DFT-r2SCAN predicts that the (1 1 1) face of beta-dimagnesium silicide (top layer Mg, then Si) has a shift of the outer Mg atoms toward the vacuum, relative to the slab midplane of -0.20 Å. DFT-r2SCAN gives the (100) surface of BaCu2S2 (Pnma) (ending in Ba over S) a shift of the outer Ba atoms toward the vacuum, relative to the slab midplane of -0.54 Å.